Simulation summary

Within r²SCAN, the (100) surface of MgNiP [P4/nmm] (7.5 Å film) is found to have a workfunction of 4.3 eV.

A 2D slab of Ag2 Br6 Mo1 [R-3] (layer count 2) was studied in LDA, where its workfunction equals 6.0 eV.

Within PBEsol, the (110) surface of RuCoGaGe [F-43m] (6.2 Å film) is found to have a workfunction of 4.9 eV.

the Co6 Cu1(001) surface [C2/m] (thickness t = 14.7 Å) was studied in HSE06, where its workfunction equals 4.2 eV.

Within MS-PBEl, the (110) surface of Sc2PtPd [Fm-3m] (6.9 Å film) is found to have a workfunction of 3.6 eV.

A 2D slab of Mn2 Nb1 S6 [C2/m] (layer count 2) was studied in r²SCAN+rVV10, where its workfunction equals 5.5 eV.

Within r²SCAN, the Au3 Cu1(100) surface [Pmmn] (thickness t = 11.6 Å) is found to have a workfunction of 5.1 eV.

Within HSE12s, the (11-20) surface of Pd2NiGe4 [R-3m] (9.6 Å film) is found to have a workfunction of 4.7 eV.